At the DFT-PBE level, GaAlBN3 in C2221 (remark: doubtful) shows a hole effective mass m_h* harmonically averaged over directions of 0.977 m_e. According to DFT-PBE, KBiTe2 in R-3m (-0.8% biaxial strain in the (0001) plane) (remark: doubtful) has a hole effective mass m_h* harmonically averaged over directions of 1.117 m_e. At the mBJ level, LaTiNO2 in Pmma shows a hole effective mass m_h* harmonically averaged over directions of 0.641 m_e. At the DFT (LDA) level, cesium azide in P4/mmm shows a hole effective mass m_h* harmonically averaged over directions of 2.017 m_e, an elastic stiffness constant C11 of 38.80 GPa, an elastic stiffness constant C12 of 13.00 GPa, an elastic stiffness constant C13 of 17.72 GPa and an elastic stiffness constant C33 of 65.18 GPa.